According to r2SCAN, D022 NbAl3 (I4/mmm) has a permittivity at 633 nm (ε1) of 18 and a permittivity at 633 nm (ε2) of 30.

According to r2SCAN, La₄NiGa₁₂ (Im3̄m) has an interband ε2 (3 eV) of 11 and an interband ε2 (5 eV) of 8.3.